{"formula": "O_i near the a-HfO₂/1L-MoS₂ interface", "case": "0.0 Å into the monolayer MoS2 from interface 2, bonded to 1 Hf + 1 S at charge 0, bonded to 1 Hf + 1 S at charge -2", "xc": "HSE06+D3(BJ)", "remark": "one site in one model; a metastable level; includes a wider rearrangement of the stack; not converged with the cell's size; this method missed its lab check", "frozen-geometry -1 → -2 transition level above the valence-band top of monolayer MoS₂ [eV]": 2.34, "reorganization energy in the final charge state, q = -1 → -2 [eV]": 0.39, "frozen-geometry -2 → -1 transition level above the valence-band top of monolayer MoS₂ [eV]": 1.60, "reorganization energy in the final charge state, q = -2 → -1 [eV]": 0.34, "mass-weighted distortion ΔQ (-1/-2) [amu^½ Å]": 4.7}